First-principles data

Crystal, System, Method, Remark, Result
AlMe2Cl adsorbed on bare β-Mo2N(001), "coverage 0.69 per nm², intact", r2SCAN+rVV10, "the surface is metastable, as it has a lower form", shortest Al_ads–Mo_surf bond distance 2.70 angstrom; shortest C_ads–Mo_surf bond distance 2.62 angstrom; shortest Cl_ads–Mo_surf bond distance 2.54 angstrom; largest change in Al-Cl bond length on adsorption 0.199 angstrom; largest change in Al-C bond length on adsorption 0.068 angstrom; largest change in C-H bond length on adsorption 0.021 angstrom
AlCl3 on an otherwise clean Mo(110) surface, "coverage 0.89 per nm², intact", vdW-DF2, "at best metastable, as a reacted form is lower in r2SCAN+rVV10", shortest Al_ads–Mo_surf bond distance 2.66 angstrom